Computed values

According to PBEsol, a neutral vacancy on the Sn sublattice (V(Sn)) (site 2 of 3) in ordered Sn0.3125Ge0.6875 (#25) (simulation box of 32 atoms) has a mean outward NN displacement Δr around the defect of -0.716 Å and a maximum atomic displacement in the host lattice of 2.240 Å. According to PET-MAD-S 1.6 (machine-learned potential), B4PN3 (#215) has a modulus of rigidity (Hill average) of 258.5 GPa, an isotropic Young's modulus in the Voigt–Reuss–Hill (VRH) scheme of 588.6 GPa, a maximum zone-centre vibrational frequency of the computational cell of 1161 cm^-1 and a mixing enthalpy with respect to F-43m BN and F-43m BP of 541.3 meV atom⁻¹. At the r2SCAN+D3(BJ) level, O incorporated on the N sublattice (O(N)) (site 1 of 8) in ordered Ge0.5Si2.5N4 (#6) (x_O = 12.5%) shows a cell spin magnetic moment of 1 μ_B and a largest local spin magnetic moment μ_spin of 0.336 μ_B. According to SCAN, ordered Hf0.5Ti0.5B2 (#191) has a density of electronic states g(E) within roughly 0.4 eV on either side of the Fermi level of 0.124 states/eV per atom.